Simulation summary

[HSE06] LiScTi₂O₆ (space group Pmc2₁): theoretical bandgap = 4.8 eV
[HSE06] BaSrIrAl (space group Cm): theoretical bandgap = 0.0 eV
[r²SCAN+rVV10] IrRuNi₆Ge₂Si₆ (space group R3): theoretical bandgap = 0.0 eV
[HSE06] Ba₄Hg₂AsP₃ (space group P1): theoretical bandgap = 0.9 eV
[HSE12] WAgCu (space group I4mm): theoretical bandgap = 0.0 eV
[PBEsol] (010) In₃Ga₂P₄Sb surface (space group Cm), slab thickness = 8.2 Å: theoretical bandgap = 1.1 eV
[r²SCAN] LiTl₂TiCl₆, slab model of the (101̄0) surface, roughly 12 angstroms thick, using the ordered phase's crystallographic axes, outermost chlorine atoms replaced by bromine: theoretical bandgap = 0.7 eV
[AM05] TiNi₂Si₃ (space group I4/mmm): theoretical bandgap = 0.0 eV